We ran dielectric-dependent r2SCAN hybrid on r2SCAN geometries on interstitial Li at the threading mixed (a+c) dislocation in AlN (P63mc) (Burgers vector 1/3⟨11-23⟩, line along [0001], glide plane (1-100), lowest core structure found, one defect per 10.0 Å of line) (remark: the same calculation in r2SCAN missed its lab check in Si; the core shifts or is rebuilt, so it depends on the defects' spacing; may not be converged with the cell's size) and found that its binding energy to the dislocation (positive = attractive) for a mid-gap Fermi level, charge state 0 at the core and +1 in the bulk is 1.89 eV. We ran DD-RSH-CAM on a Pb atom occupying a Be lattice site in alpha-BeO (remark: not converged with the cell's size; spin-orbit coupling matters here, and is left out; the host's gap may be too wide) and found that its (2-/4-) level relative to the valence band maximum is 10.12 eV and its (2-/4-) level's depth below the conduction band minimum is 1.54 eV.